DFT results

crystal	system	theory	remark	intrinsic coercive field from the path's steepest slope (forward) [MV/cm]	intrinsic coercive field from the path's steepest slope (backward) [MV/cm]
wurtzite-type ZnO with magnesium substituted on 66.7% of the cation sites	(0001) film at +1% biaxial strain, one quasi-random Mg32Zn16O48 cell, uniform polarization reversal through the layered hexagonal structure	r2SCAN	the same calculation in r2SCAN+rVV10 missed its lab check; real films switch at far lower fields	13.9	14.0
wurtzite GaN with Sc on 33.3% of the cation sites	(0001) film at -1% biaxial strain, one quasi-random Ga32Sc16N48 cell, uniform polarization reversal through the layered hexagonal structure	PBEsol	the same calculation in r2SCAN+rVV10 missed its lab check; real films switch at far lower fields	27.4	27.4
polar orthorhombic (Pca21) ZrO2 with Lu on 3.12% of the cation sites and Ta on 3.12% of the cation sites	stress-free, one quasi-random Zr30LuTaO64 cell, uniform polarization reversal through the tetragonal structure	PBEsol	the same calculation in r2SCAN+rVV10 missed its lab check; real films switch at far lower fields	11.2	10.8
polar orthorhombic (space group No. 29) ZrO$_{2}$ co-substituted with La (6.25% of cation sites) and Ce (3.12% of cation sites) plus compensating O-site vacancies (1.56% of O sites)	stress-free, one quasi-random Zr29La2CeO63 cell, uniform polarization reversal with oxygen crossing the cation planes, through Pbcm	LDA	the same calculation in r2SCAN+rVV10 missed its lab check; real films switch at far lower fields	14.5	14.4
polar orthorhombic (space group No. 29) HfO$_{2}$ co-substituted with La (6.25% of cation sites) and Ce (3.12% of cation sites) plus compensating O-site vacancies (1.56% of O sites)	stress-free, one quasi-random Hf29La2CeO63 cell, uniform polarization reversal with oxygen crossing the cation planes, through Pbcm	PBEsol	the same calculation in r2SCAN+rVV10 missed its lab check; real films switch at far lower fields	17.4	17.5
wurtzite Ga0.75Sc0.25N with compensating vacancies on 4.17% of the cation sites and compensating vacancies on 4.17% of the N sites	stress-free, one quasi-random Ga34Sc12N46 cell, uniform polarization reversal through the layered hexagonal structure	r2SCAN	the same calculation in r2SCAN+rVV10 missed its lab check; includes an atom's hop to another site; real films switch at far lower fields	32.2	31.9
Y-doped wurtzite AlN with Y on 16.7% of cation sites, filling adjacent (0001) planes one after another	stress-free, Al40Y8N48 cell, uniform polarization reversal through the layered hexagonal structure	r2SCAN	the same calculation in r2SCAN+rVV10 missed its lab check; real films switch at far lower fields	30.8	30.8
wurtzite ZnO with Be on 33.3% of the cation sites	stress-free, one quasi-random Zn32Be16O48 cell, uniform polarization reversal through the layered hexagonal structure	r2SCAN+rVV10	this method missed its lab check; real films switch at far lower fields	27.8	28.5
polar orthorhombic (Pca21) HfO2 with Sc on 6.25% of the cation sites and Ta on 6.25% of the cation sites	stress-free, one quasi-random Hf28Sc2Ta2O64 cell, uniform polarization reversal with the polar and spacer layers swapping roles	PBEsol	the same calculation in r2SCAN+rVV10 missed its lab check; real films switch at far lower fields	15.7	15.2
Pca2₁ ZrO$_{2}$ with 3.12% Mg on cation sites, compensated by vacancies on 1.56% of O sites	(111) film at +1% biaxial strain, one quasi-random Zr31MgO63 cell, uniform polarization reversal through the tetragonal structure	LDA	the same calculation in r2SCAN+rVV10 missed its lab check; real films switch at far lower fields	7.4	6.4
Pca2₁ ZrO$_{2}$ with 6.25% Cr on cation sites, compensated by vacancies on 1.56% of O sites	stress-free, one quasi-random Zr30Cr2O63 cell, uniform polarization reversal with the polar and spacer layers swapping roles	r2SCAN+rVV10	this method missed its lab check; real films switch at far lower fields	8.3	5.3
polar o-HfO$_{2}$ with 3.12% of the cations replaced by Sn	stress-free, one quasi-random Hf31SnO64 cell, uniform polarization reversal with oxygen crossing the cation planes, through Pbcm	LDA	the same calculation in r2SCAN+rVV10 missed its lab check; real films switch at far lower fields	18.0	18.0
Pca2₁ Hf$_{0.5}$Zr$_{0.5}$O$_{2}$ with 6.25% Ga on cation sites, compensated by vacancies on 1.56% of O sites	(001) film at 0% biaxial strain, one quasi-random Hf15Zr15Ga2O63 cell, uniform polarization reversal with the polar and spacer layers swapping roles	LDA	the same calculation in r2SCAN+rVV10 missed its lab check; real films switch at far lower fields	7.6	5.6
GaN (wurtzite)	(0001) film at +2% biaxial strain, uniform polarization reversal through the layered hexagonal structure	r2SCAN+rVV10	this method missed its lab check; real films switch at far lower fields	39.2	39.2
wurtzite-type Al$_{0.75}$Sc$_{0.25}$N with gadolinium substituted on 2.08% of the cation sites	stress-free, one quasi-random Al35Sc12GdN48 cell, uniform polarization reversal through the layered hexagonal structure	r2SCAN+rVV10	this method missed its lab check; real films switch at far lower fields	18.0	17.0
Pca2₁ ZrO$_{2}$ with 3.12% Co on cation sites, compensated by vacancies on 1.56% of O sites	stress-free, one quasi-random Zr31CoO63 cell, uniform polarization reversal with oxygen crossing the cation planes, through Pbcm	PBEsol	the same calculation in r2SCAN+rVV10 missed its lab check; real films switch at far lower fields	13.8	13.8
polar Pca2₁ HfO$_{2}$ with cation-site La and anion-site F fractions of 12.5% and 6.25% respectively	stress-free, one quasi-random Hf28La4O60F4 cell, uniform polarization reversal through the tetragonal structure	LDA	the same calculation in r2SCAN+rVV10 missed its lab check; the tetragonal structure is distorted; real films switch at far lower fields	18.3	11.8
Pca2₁ ZrO$_{2}$ with 6.25% Al on cation sites, compensated by vacancies on 1.56% of O sites	(001) film at -3% biaxial strain, one quasi-random Zr30Al2O63 cell, uniform polarization reversal with oxygen crossing the cation planes, through Pbcm	PBEsol	the same calculation in r2SCAN+rVV10 missed its lab check; real films switch at far lower fields	14.1	10.8
HfO$_{2}$ with vanadium on 12.5% of its cation sites and charge-compensating vacancies on 3.12% of its cation sites, in the polar orthorhombic Pca2_1 phase	stress-free, one quasi-random Hf27V4O64 cell, uniform polarization reversal with oxygen crossing the cation planes, through Pbcm	PBEsol	the same calculation in r2SCAN+rVV10 missed its lab check; real films switch at far lower fields	18.8	25.9
wurtzite-type AlN with scandium substituted on 8.33% of the cation sites	(0001) film at 0% biaxial strain, one quasi-random Al44Sc4N48 cell, uniform polarization reversal through the layered hexagonal structure	LDA	the same calculation in r2SCAN+rVV10 missed its lab check; real films switch at far lower fields	32.9	32.9
HfO$_{2}$ with tungsten on 6.25% of its cation sites and charge-compensating vacancies on 3.12% of its cation sites, in the polar orthorhombic Pca2_1 phase	stress-free, one quasi-random Hf29W2O64 cell, uniform polarization reversal through the tetragonal structure	LDA	the same calculation in r2SCAN+rVV10 missed its lab check; the tetragonal structure is distorted; real films switch at far lower fields	19.6	15.2
polar orthorhombic Pca2_1 phase of HfO$_{2}$ with 12.5% of its cations replaced by Al clustered on neighbouring sites and 3.12% of its O sites vacant for charge compensation	stress-free, Hf28Al4O62 cell, uniform polarization reversal with the polar and spacer layers swapping roles	r2SCAN+rVV10	this method missed its lab check; real films switch at far lower fields	13.5	12.8
Pca2₁ ZrO$_{2}$ with 6.25% La on cation sites, compensated by vacancies on 1.56% of O sites	stress-free, one quasi-random Zr30La2O63 cell, uniform polarization reversal with the polar and spacer layers swapping roles	r2SCAN	the same calculation in r2SCAN+rVV10 missed its lab check; real films switch at far lower fields	7.7	2.8
wurtzite-type Ga$_{0.75}$Sc$_{0.25}$N with gadolinium substituted on 16.7% of the cation sites	stress-free, one quasi-random Ga28Sc12Gd8N48 cell, uniform polarization reversal through the layered hexagonal structure	r2SCAN	the same calculation in r2SCAN+rVV10 missed its lab check; real films switch at far lower fields	17.8	19.1